Simulation summary

[r2SCAN+rVV10] C22H18CuEr2N2O18 in P-1: ⟨V_Bader⟩(N) = 12.4 Å3, ⟨V_Bader⟩(H) = 5.1 Å3, ⟨V_Bader⟩(Er) = 12.2 Å3, ⟨V_Bader⟩(Cu) = 10.1 Å3, ⟨V_Bader⟩(C) = 7.8 Å3, ⟨V_Bader⟩(O) = 15.9 Å3
[r2SCAN+rVV10] tetragonal Cs2CaMgP2 in P-4m2: ⟨V_Bader⟩(Cs) = 38.4 Å3, ⟨V_Bader⟩(Ca) = 14.1 Å3, ⟨V_Bader⟩(Mg) = 7.9 Å3, ⟨V_Bader⟩(P) = 44.0 Å3